We ran ωB97M-V//ωB97X-D3(BJ) on the gas-phase ion-pair formation e⁻ + BH2(NHMe) → BH(NHMe)⁺ + H⁻ + e⁻ (remark: not checked against measurements) and found that its Eth (thermochemical, 0 K) is 10.30 eV. When gas-phase NH₃⁺ formation via e⁻ + TaF₅(NH₃) → TaF₅ + NH₃⁺ + 2e⁻ is calculated with r2SCAN-D4//ωB97X-D3(BJ) (remark: not checked against measurements), the Eth (thermochemical, 0 K) is 11.22 eV.